DFT results

Crystal; Case; Theory; Remark; ΔBE(O 1s) relative to the O mean in the defect-free film [eV]
amorphous InGaZnO4; "O atom (neighbours Zn at 1.97 Å (which has 2 O), Zn at 2.01 Å (4 O), In at 2.20 Å (6 O), In at 2.23 Å (6 O); 2.42 Å from the defect) at an O vacancy holding one H (charge -1; as H on metal; the missing O was bonded to 1 Ga and 2 Zn; nearest metals Ga at 1.7 Å, Zn at 1.9 Å, Zn at 2.1 Å, Ga at 3.2 Å and Ga at 3.6 Å)"; HSE06 ΔSCF on r2SCAN geometries; "not checked against measurements; a learned potential made the glass; it may ionize in a larger cell; metals trap two of the electrons, and in HSE06 such forms are almost never as stable as charge +1; without the cell's charged background, about 0.2 eV higher per unit of positive charge"; -0.33